First-principles data

Task: estimate the TASK result for Zn on Hf's site near the interface of amorphous HfO2 on amorphous InGaZnO4 (0.5 Å into the amorphous HfO2 from interface 2, at a site bonded to 8 O) (remark: one site in one model; the glass itself may hold the carrier; includes a wider rearrangement of the stack; involves a charge at which the stack's own anions bond to each other; not converged with the cell's size; the same calculation in HSE06 missed its lab check).
Answer: thermodynamic transition level ε(+2/0) relative to the valence band maximum of amorphous InGaZnO₄ 0.37 eV

Q: What does r²SCAN give for C_O with added H near the a-Al₂O₃/a-InGaZnO₄ interface (1.2 Å from interface 1 on the amorphous InGaZnO₄ side) (remark: one site in one model; one charge is only metastable; the glass itself may hold the carrier; its depth differs with its charge; the same calculation in HSE06 missed its lab check)?
A: The thermodynamic transition level ε(0/-1) relative to the valence band maximum of amorphous InGaZnO₄ is 1.87 eV.

Task: estimate the r²SCAN result for substitutional N on an O site near the amorphous SiO₂/amorphous InGaZnO₄ interface (6.3 Å from interface 2 on the amorphous InGaZnO₄ side) (remark: one site in one model; a metastable level in HSE06; the glass itself may hold the carrier; includes a wider rearrangement of the stack; the same calculation in HSE06 missed its lab check).
Answer: thermodynamic transition level ε(+2/+1) relative to the valence band maximum of amorphous InGaZnO₄ 1.43 eV